First-principles data

Crystal & Symmetry & Case & Theory & Remark & Result \\
\hline
GaN (gallium(III) nitride) & - & Cd atom occupying a Ga lattice site, 1/18 substitution & PBEsol & - & substitution energy E$_{sub}$ 3.88 eV \\
Pd2Au3Ag & C2/m & (100) surface, 6.9 Å film & r2SCAN & doubtful & electronic DOS in a window of about ±0.2 eV centered on the Fermi energy 0.427 states/eV per atom \\